Calculated properties

Q: What does r²SCAN+SOC give for the (110) face of Cu2ScY (space group No. 123) (4.7 Å thick film) (remark: doubtful: it includes the strain energy of another functional's geometry)?
A: The specific surface energy is 1.20 J/m².

Task: estimate the SCAN+rVV10 result for the (110) face of B2 IrSc (space group No. 221) (11.3 Å thick film) (remark: doubtful: it includes the strain energy of another functional's geometry).
Answer: specific surface energy 2.39 J/m²

Task: estimate the HSE result for the (110) surface of Sr2Au2Bi (space group Cmmm) (4.5 Å film) (remark: doubtful: it includes the strain energy of another functional's geometry).
Answer: specific surface energy 0.73 J/m²

Q: What does vdW-DF-cx give for the (001) face of RhAs2 (space group No. 14) (11.2 Å thick film) (remark: doubtful: it includes the strain energy of another functional's geometry)?
A: The specific surface energy is 1.38 J/m².

Q: What does r²SCAN+D3(BJ)-ATM give for the (110) surface of Li2CaGe (space group Fm-3m) (11.6 Å film)?
A: The specific surface energy is 0.98 J/m².

Q: What does PET-OMAD-S (machine-learned potential) give for the (010) face of SnGaBaSb3 (space group No. 11) (4.5 Å thick film)?
A: The specific surface energy is 0.29 J/m².

Q: What does GGA-PBEsol give for the (100) face of CuUPO (space group No. 129) (7.4 Å thick film)?
A: The specific surface energy is 1.60 J/m².

Q: What does PBEsol+D3(BJ) give for the (110) face of GaInAsSb (space group No. 17) (8.6 Å thick film) (remark: doubtful: it includes the strain energy of another functional's geometry)?
A: The specific surface energy is 0.75 J/m².